DFT results

According to r2SCAN meta-GGA, Fr₂Hg₂F₇ (space group No. 12) has a reflectivity for light of wavelength 450 nm of 7 %, a reflectivity for light of wavelength 550 nm of 7 %, a reflectivity for light of wavelength 633 nm of 7 % and a reflectivity for light of wavelength 650 nm of 10 %.